{"compound": "Nb2WAlC2", "space_group": "P3m1", "system": "Cr substituting for W (3-fold site), 1 in 8", "method": "HSE06", "remark": "doubtful: the cells may differ in a second way, such as a distortion that only some of them made, so their differences needn't come from the stated change", "density of electronic states g(E) within roughly 0.4 eV on either side of the Fermi level [states/eV per atom]": 0.316}
{"compound": "In4TaNb3O16", "space_group": "C2", "method": "r²SCAN", "average distance from Ta to its 5 nearest neighbors [Å]": 1.988, "average distance from Nb to its 5 nearest neighbors [Å]": 1.965}
{"compound": "ZnGaNO", "space_group": "Pmc21", "system": "neutral gallium on the zinc site (Ga_Zn), 32-atom simulation cell, with respect to the elemental phases", "method": "HSE06", "remark": "doubtful: it includes the strain energy of another functional's geometry", "formation energy [eV]": 0.9}
{"compound": "(010)-oriented Ca2CdAsBi surface", "space_group": "Cmc21", "system": "thickness t = 8.1 Å", "method": "GW (G0W0 from PBEsol)", "calculated minimum direct band gap [eV]": 1.243}
{"compound": "Pb2CdSeTe2", "space_group": "P-3m1", "method": "HSE06", "lattice constant a [Å]": 4.439, "lattice constant c [Å]": 10.76}
{"compound": "Ti3Al", "space_group": "P63/mmc", "system": "arsenic-on-titanium substitution (As_Ti), 1 out of 18", "method": "LDA", "remark": "doubtful: it includes the strain energy of another functional's geometry", "substitution energy [eV]": -0.8}
{"compound": "B82-Zr2Al", "method": "r²SCAN", "bulk modulus [GPa]": 107}
{"compound": "ZrSi2", "space_group": "C2/c", "system": "sodium-on-zirconium substitution (Na_Zr), 1 out of 10", "method": "r2SCAN+SOC", "density of electronic states g(E) within roughly 0.4 eV on either side of the Fermi level [states/eV per atom]": 0.205}
{"compound": "Sc5FeZn4", "space_group": "P4/mmm", "system": "Cd substituting for Zn (next to 8 Sc and 6 Zn), 1 in 16", "method": "r²SCAN", "lattice constant a [Å]": 3.265, "lattice constant c [Å]": 16.79, "average distance from the impurity site to the 14 nearest atoms [Å]": 3.112, "change in cell volume per atom [%]": 0.917}
{"compound": "RuCoNiAl3", "space_group": "P4mm", "method": "PBEsol", "lattice constant a [Å]": 2.925, "lattice constant c [Å]": 8.500}
{"compound": "Ba2ZnNAs", "space_group": "P21/m", "method": "PBEsol", "softest optical mode frequency at q = 0 (negative if unstable) [cm^-1]": 53.22}
{"compound": "Rh15Ir2Pt19", "space_group": "Cm", "system": "middle pair", "method": "HISS", "remark": "doubtful: it includes the strain energy of another functional's geometry", "pair interaction energy E_int (negative values indicate attraction) [eV]": 0.050}
{"compound": "(100)-oriented TiIr2Ga surface", "space_group": "I4/mmm", "system": "thickness t = 6.1 Å", "method": "r²SCAN", "density of electronic states g(E) within roughly 0.2 eV on either side of the Fermi level [states/eV per atom]": 0.837}
{"compound": "YMg15C16N32", "space_group": "R-3m", "method": "HSE06", "remark": "doubtful", "largest atomic spin magnetic moment [μ_B]": 0.068}
{"compound": "CsVMo2O8", "space_group": "P-3", "system": "tungsten-on-molybdenum substitution (W_Mo), 1 out of 6", "method": "r²SCAN", "remark": "doubtful: the run may have ended in a false, metastable or unconverged electronic or spin state", "substitution energy [eV]": -0.8}
{"compound": "(110)-oriented MoPt5Cu4 surface", "space_group": "P4/mmm", "system": "thickness t = 7.8 Å", "method": "HSEsol", "workfunction [eV]": 5.1}
{"compound": "SnGe3Si", "space_group": "P1", "system": "neutral germanium vacancy (V_Ge) (next to 4 Sn), 30-site supercell", "method": "PBEsol", "density of electronic states g(E) within roughly 0.4 eV on either side of the Fermi level [states/eV per atom]": 0.224}
{"compound": "(010)-oriented Mg5VRh6 surface", "space_group": "Cmmm", "system": "thickness t = 19.4 Å", "method": "PBEsol", "density of electronic states g(E) within roughly 0.2 eV on either side of the Fermi level [states/eV per atom]": 0.457}
{"compound": "Ca3SiO5", "space_group": "P63mc", "system": "aluminum-on-silicon substitution (Al_Si), 1 out of 4", "method": "MACE-MPA-0+D3(BJ) (machine-learned potential)", "substitution energy [eV]": 1.5}
{"compound": "(010)-oriented Cs2K2OsO4 surface", "space_group": "C2/m", "system": "thickness t = 9.6 Å", "method": "r2SCAN+D3(BJ)", "net spin moment [μB/atom]": 0.2}
{"compound": "Ta5Nb2", "space_group": "I4/mmm", "system": "(001) surface, 11.5 Å film", "method": "HSE06", "calculated electronic band gap [eV]": 0.0}
{"compound": "Co6BGe2", "space_group": "P-62m", "method": "SevenNet-0 (machine-learned potential)", "average volume per atom [Å^3/atom]": 11}
{"compound": "(010)-oriented Ag2Te2S surface", "space_group": "C2/m", "system": "thickness t = 8.5 Å", "method": "LDA", "density of electronic states g(E) within roughly 0.2 eV on either side of the Fermi level [states/eV per atom]": 0.360}
{"compound": "Sc2InN3", "space_group": "P4/nmm", "method": "HSE06", "ΔH_f [eV atom⁻¹]": -1.3}
{"compound": "WMo3", "space_group": "Fm-3m", "system": "iron-on-molybdenum substitution (Fe_Mo) (next to 4 Mo and 4 W), with 4.17% iron", "method": "HSE06", "calculated energy gap between occupied and unoccupied states [eV]": 0.000, "largest atomic spin magnetic moment [μ_B]": 3.106}
{"compound": "(110)-oriented KO surface", "space_group": "Cmce", "system": "thickness t = 7.2 Å", "method": "HSE06", "⟨d_NN⟩ [Å]": 2.028, "film thickness (nucleus to nucleus) [Å]": 5.802, "shortest interatomic distance [Å]": 1.485}
{"compound": "RbHg2InTe4", "space_group": "I222", "system": "neutral Rb interstitial, 32-atom cell", "method": "PBEsol", "calculated widest band gap in the vicinity of the Fermi level [eV]": 1.113, "calculated energy gap between occupied and unoccupied states [eV]": 0.000}
{"compound": "PbSnO3", "space_group": "R3c", "method": "r²SCAN", "elastic stiffness c44 [GPa]": 68.88, "isotropic Poisson ratio (VRH)": 0.284, "longitudinal wave speed c_L in a polycrystal [km s⁻¹]": 5.017, "polycrystalline shear wave velocity [km s⁻¹]": 2.756, "Debye temperature (elastic) [K]": 382.4}
{"compound": "SrPd3Au2", "space_group": "P6/mmm", "system": "neutral gold vacancy (V_Au), 36-atom simulation cell, with respect to the elemental phases", "method": "HSE06", "remark": "doubtful: it includes the strain energy of another functional's geometry", "formation energy [eV]": 1.3}
{"compound": "SnSi2As4", "space_group": "P-42m", "system": "Al substituting for Sn, 1 in 4", "method": "SCAN", "remark": "doubtful: it includes the strain energy of another functional's geometry", "substitution energy [eV]": -0.5}
{"compound": "Rb2LiCrI6", "system": "(10-10)-oriented film, film thickness ~14 Å, plane indexed on the ordered lattice, Cl replacing the outermost I atoms", "method": "HSE03", "calculated electronic band gap [eV]": 1.9}
{"compound": "(100)-oriented BaMnFeP2 surface", "space_group": "I-4m2", "system": "thickness t = 7.6 Å", "method": "r2SCAN+rVV10", "remark": "doubtful: it includes the strain energy of another functional's geometry", "surface energy [J m⁻²]": 1.1}